Calculated properties

formula & symmetry & method & remark & ΔEf [eV/atom] \\
\hline
Sn7S5Se2 & R-3m & LDA & doubtful: it includes the strain energy of another functional's geometry & -0.50 \\
NbNi2Si2 & I4/mmm & PET-OMat-S (machine-learned potential) & - & -0.59 \\
KLiHgS2 & I-4m2 & PET-MAD-S 1.6 (machine-learned potential) & - & -1.02 \\
Pb2GeSSe2 & Imm2 & r2SCAN & - & -0.47 \\